tetragonal NpNi2Ge2 (P4/mmm, #123)
functional: DFT-LDA
remark: doubtful: the result may owe much to the strain of another method's geometry
electronic DOS in a window of about ±0.4 eV centered on the Fermi energy: 1.875 states/eV per atom

monoclinic gallium diiodide (Cm, #8)
functional: hybrid DFT (HSE06)
calculated Eg: 3.07 eV

Al4PAs3 (Amm2)
functional: rSCAN
formation energy: -0.67 eV atom⁻¹

Ir2HgGa (P42/mmc)
functional: PET-OMAD-S (machine-learned potential)
formation energy: 0.07 eV atom⁻¹